First-principles data

We ran PBEsol on ZrGa2 (P6/mmm) (+1.5% shear strain between [0001] and [11-20]) and found that its density of states within about 0.2 eV of the Fermi level is 0.186 states/eV per atom, its energy relative to the unstrained cell is 1.078 meV/atom and its shear stress is 1.331 GPa. When V2MoCr (Fm-3m, #225) (+1.5% uniaxial deformation along [110], cell otherwise fixed) is calculated with r2SCAN-L, the density of states within about 0.2 eV of the Fermi level is 0.919 states/eV per atom, the mean Fermi velocity is 4.719 10⁵ m/s, the energy relative to the unstrained cell is 2.617 meV/atom and the uniaxial stress, positive in tension is 4.171 GPa. When In2Ga2N3Sb (R3m, #160) (at 8 GPa) is calculated with AM05, the density of states within about 0.2 eV of the Fermi level is 0.159 states/eV per atom. We ran PBEsol on NbTa3 (Immm, #71) (at 8 GPa) and found that its density of states within about 0.2 eV of the Fermi level is 1.272 states/eV per atom and its mean Fermi velocity is 4.843 10⁵ m/s. We ran r2SCAN-L on copper dialuminide (CuAl2) (Cmmm, #65) and found that its density of states within about 0.2 eV of the Fermi level is 0.354 states/eV per atom. When YZrF6 (Fm-3m) (+0.5% uniaxial strain along [110]) is calculated with r2SCAN+rVV10, the density of states within about 0.2 eV of the Fermi level is 0.959 states/eV per atom, the energy relative to the unstrained cell is -0.032 meV/atom and the uniaxial stress, positive in tension is -0.097 GPa. We ran r2SCAN+SOC on HfNbN (Pmn21, #31) and found that its density of states within about 0.2 eV of the Fermi level is 0.261 states/eV per atom. We ran PBEsol on Ga2PN (P4/mmm) (+2.4% biaxial strain in the (001) plane, other dimensions held) and found that its density of states within about 0.2 eV of the Fermi level is 0.479 states/eV per atom, its mean Fermi velocity is 5.116 10⁵ m/s, its energy relative to the unstrained cell is 14.26 meV/atom and its mean in-plane stress, positive in tension is 6.487 GPa.